compound, space group, case, theory, "distance from the Te atom to its nearest neighbour, Al (charge -1) [Å]", displacement of the Te atom from the lattice site (charge -1) [Å]
CuAu-ordered GaAlAs2, P-4m2, "Te on As's site, an ordered alloy", DD-RSH-CAM, 2.62, 0.24